* NaAlH3BP2O10 (C2/c, monoclinic): r2SCAN shifted to the HSE06 gap n(0) 1.58, electronic part of the relative permittivity (εel) 2.50, refractive index at 589 nm 1.59, long-wavelength birefringence 0.050, birefringence at a wavelength of 589 nm 0.051, Abbe number Vd 97